Compound & Space group & Case & Functional & Remark & Highest zone-center phonon frequency [cm-1] \\
\hline
HgZn4Se4Te & #44 & - & r2SCAN meta-GGA & without LO-TO splitting & 222 \\
Lu3CuO6 & #2 & - & HSE12 & without LO-TO splitting & 669 \\
AgSc2AsSe2 & #119 & lattice fixed to that of AgGa2AsSe2 & PET-OMat-S (machine-learned potential) & without LO-TO splitting & 316 \\
BaCaPbBi & #47 & - & r2SCAN meta-GGA & without LO-TO splitting & 133 \\
Na2HgSiS4 & I-42m & -3% uniaxial strain along [110] & DFT (PBEsol) & without LO-TO splitting & 538 \\
Pb2SiGe3 & Cm & - & PET-MAD-S 1.6 (machine-learned potential) & without LO-TO splitting & 365 \\
MgCd4Se5 & #160 & (0001)-plane biaxial strain: +2.4% & DFT (PBEsol) & without LO-TO splitting & 287 \\
Sn3Si2Ge & #44 & (001)-plane biaxial strain: -0.5% & PBE0-1/3 & without LO-TO splitting & 405 \\
Ba2Zn2Al & Immm & on the lattice of Sr2Zn2Al & PET-MAD-S 1.6 (machine-learned potential) & without LO-TO splitting & 300 \\
HfCoCuAl & Pmm2 & - & PET-OMat-S (machine-learned potential) & without LO-TO splitting & 334 \\
SnTe2 (tin ditelluride) & #194 & - & vdW-DF3-opt2 & without LO-TO splitting & 129 \\
CuF3 & P6322 & - & r2SCAN meta-GGA & without LO-TO splitting & 537 \\
LaAgSb & #187 & - & r2SCAN meta-GGA & without LO-TO splitting & 183 \\
InAl5Sb6 & #21 & - & DFT (PBEsol) & without LO-TO splitting & 328 \\
NbZn2 & #71 & lattice fixed to that of NbPd2 & HSE03 & without LO-TO splitting & 221 \\
Cs3RbS2 & #115 & at 0.5 GPa & r2SCAN meta-GGA & without LO-TO splitting & 182 \\